Calculated properties

When hexagonal Laves phase HfFe2 (fixed TiFe2 cell) is calculated with PBEsol, the DOS within ~0.4 eV of EF is 1.169 states/eV per atom, the spin polarization near the Fermi level is -11.17 % and the maximum atom-resolved spin moment is 0.731 μ_B.
We ran HSE06@PBE on Ga5AlN6 (P3m1) (+2.4% (0001) biaxial strain, out-of-plane dimension fixed) and found that its computed Eg^dir is 3.107 eV.
When Ni20B6Sn3 (Fm-3m) (uniaxial strain ∥ [111]: +3%) is calculated with PBEsol, the maximum atom-resolved spin moment is 0.000 μ_B.
We ran AM05 on Zn2SSe (F-43m) and found that its formation energy per atom is -0.70 eV/atom.
We ran PW91 on KNaZn2F6 (Fm-3m) (uniaxial strain ∥ [001]: -1.5%) and found that its strain-induced change in total energy is 0.960 meV atom⁻¹ and its uniaxial stress (tension positive) is -1.678 GPa.
When PbTiSb2 (R3m) (uniaxial strain ∥ [0001]: -2.4%) is calculated with PBE, the mean lateral strain ε_lat is 0.842 %.
We ran PBE on cubic zinc telluride (remark: doubtful) and found that its low-frequency dielectric constant is 12.1. In the lab, it shows a static permittivity of 9.67 (sphalerite).
We ran PBEsol on LaIrIn5 (P4/mmm) (+1.6% biaxial strain in the (001) plane, other dimensions held) and found that its DOS within ~0.2 eV of EF is 0.344 states/eV per atom, its strain-induced change in total energy is 6.633 meV atom⁻¹ and its ⟨σ∥⟩ (tension positive) is 2.762 GPa.
When W2CAl (R-3m) is calculated with PET-OMAD-S (machine-learned potential), the formation energy per atom is 0.01 eV/atom.
We ran PBEsol on PdCd3 (Pm-3m) (uniaxial strain ∥ [001]: +3%) (remark: without LO-TO splitting) and found that its maximum zone-center phonon frequency (no LO-TO splitting) is 160 1/cm.
When HfSSe (Pm) is calculated with PBE+D3(BJ), the V/N is 22.9 Å^3/atom.
When ditantalum pentoxide (Ta2O5) (Cmmm) ((100) in-plane biaxial strain of -0.5%) is calculated with PBE, the directionally averaged hole effective mass (harmonic mean) is 2.207 mₑ, the strain-induced change in total energy is 1.137 meV atom⁻¹ and the ⟨σ∥⟩ (tension positive) is -2.437 GPa.
When ZnSnS2 (R3m) is calculated with AM05, the directionally averaged hole effective mass (harmonic mean) is 0.615 mₑ.
We ran AM05 on SnSi7 (Pm) (+1.5% biaxial strain in the (100) plane) and found that its strain-induced change in total energy is 5.768 meV atom⁻¹ and its ⟨σ∥⟩ (tension positive) is 2.830 GPa.
When Fe2CoNiB4 (Pm) (+2% (001) biaxial strain, out-of-plane dimension fixed) is calculated with PET-OMat-S (machine-learned potential), the strain-induced change in total energy is 11.92 meV atom⁻¹ and the ⟨σ∥⟩ (tension positive) is 11.54 GPa.
When half-Heusler lanthanum platinum bismuthide is calculated with LDA, the formation energy per atom is -1.03 eV/atom.